Crystal & Space group & System & Functional & Remark & Workfunction [eV] \\
\hline
Co$_3$Pt$_4$Cu intermetallic & P4/mmm, no. 123 & (110) slab, 3.8 Å thick film & optB88-vdW & - & 5.3 \\
V2Pd2C & R-3m & (10-11) surface, 4.9 Å film & r2SCAN meta-GGA & - & 4.3 \\
YGaI & P-3m1 & sheet, 1 layer & rVV10 & - & 4.3 \\
Ra2SrPtO6 & Fm-3m & (110) surface, 12.1 Å film & GGA-PBEsol & - & 4.4 \\
Sc$_2$SbBi & Pbcm, no. 57 & (100) slab, 8.3 Å thick film & r2SCAN meta-GGA & doubtful & 4.4 \\
Hf$_2$PtGe$_2$ (hafnium platinum germanide) & C2/m, no. 12 & (010) slab, 8.1 Å thick film & HSE06 hybrid DFT & - & 4.5 \\
SrY4In5 & P4/mmm & (110) surface, 8.0 Å film & HSE06 hybrid DFT & - & 3.7 \\
Hf$_2$TaSi$_2$ (hafnium tantalum silicide) & - & thin (100)-oriented layer, about 14 Å thick, orientation given in the ordered crystal's axes, with niobium in place of the outermost hafnium & HSE06 hybrid DFT & - & 4.3 \\
MgLaAgIn intermetallic & F-43m, no. 216 & (110) slab, 12.9 Å thick film & HSE06 hybrid DFT & - & 3.5 \\
SiSn & I213 & (001) surface, 10.7 Å film, hydrogen-capped & GGA-PBEsol & - & 4.1 \\
VCo2Ga3 & P4/mmm & (110) surface, 7.9 Å film & HSE06 hybrid DFT & - & 4.4 \\
ZrCoNiSn intermetallic & F-43m, no. 216 & (110) slab, 4.4 Å thick film & DFT-LDA & - & 4.1 \\
Co2Se3 & R-3c & (0001) surface, 7.7 Å film & GGA-PBEsol & - & 5.1 \\
Y$_2$Pt$_2$Bi intermetallic & P4/mbm, no. 127 & (100) slab, 3.9 Å thick film & r2SCAN+SOC & - & 4.2 \\
Ta$_4$WSe$_{10}$ (tantalum tungsten selenide) & Cm, no. 8 & 2D sheet, 1L & r2SCAN+D3(BJ) & - & 5.4 \\
RhNiCu$_2$ intermetallic & I-4m2, no. 119 & (100) slab, 7.3 Å thick film & DFT-LDA & doubtful & 5.1 \\
La2PdAl6 & - & (10-10) film, about 10 Å thick (on the ordered crystal's own axes), with Ga for the outermost Al & optB88-vdW & - & 2.8 \\
In2AlAs3 & P-3m1 & (10-10) surface, 16.9 Å film & MS1 & - & 4.4 \\
Au$_4$Al$_3$ intermetallic & I4/mmm, no. 139 & (110) slab, 12.2 Å thick film & HSE06 hybrid DFT & - & 4.7 \\
Ta8Co & I4/mmm & (110) surface, 20.3 Å film & GGA-PBEsol & - & 4.9 \\
WMoGe$_2$ (tungsten molybdenum germanide) & - & thin (11-20)-oriented layer, ~10 Å thick, outermost Ge replaced by As & r2SCAN meta-GGA & - & 4.4 \\
LaPt4CuGa2 & R-3m & (11-20) surface, 10.6 Å film & HSE06 hybrid DFT & - & 4.4 \\
PdNiAu2Sn6 & P21/c & (010) surface, 12.8 Å film & r2SCAN+rVV10 & - & 4.4 \\
Nb$_5$Pd$_2$ intermetallic & I4/mmm, no. 139 & (100) slab, 8.2 Å thick film & rev-vdW-DF2 & - & 4.1 \\